Formula  Space group  System  Functional  Remark  Surface energy [J/m²]
hexagonal InRh2Ba  P63/mmc, #194  (10-10) slab, 12.0 Å film  HISS  doubtful: it includes the strain energy of another functional's geometry  1.09
Y3Rh2NiIn3  P-62m  (10-10) surface, 12.8 Å film  PET-OMat-S (machine-learned potential)  -  1.16
Ca3IrAl3Si2  P-62m  (10-10) surface, 17.8 Å film  HISS+SOC  doubtful: it includes the strain energy of another functional's geometry  1.09
rhombohedral MgLiH3  R-3, #148  (11-20) slab, 9.9 Å film  PBEsol  -  0.66